Calculated properties

## an As vacancy near the interface of Al2O3 on cation-terminated In0.5Ga0.5As(001), 4.9 Å into the In0.5Ga0.5As from interface 1, the upper cation-terminated (001) face of In0.5Ga0.5As against Al2O3, at a site bonded to 2 Ga + 2 In
HSE06 results
remark: one site in one model; one charge is only metastable; includes a wider rearrangement of the stack; not converged with the cell's size; this method missed its lab check
optical (vertical) defect level for charge +1 → 0, referenced to the valence band edge of In₀.₅Ga₀.₅As: 1.31 eV
relaxation energy after the vertical transition from charge +1 to 0: 0.47 eV
optical (vertical) defect level for charge 0 → +1, referenced to the valence band edge of In₀.₅Ga₀.₅As: 0.36 eV
relaxation energy after the vertical transition from charge 0 to +1: 0.48 eV
configuration coordinate displacement ΔQ for the +1/0 transition: 6.9 amu^½ Å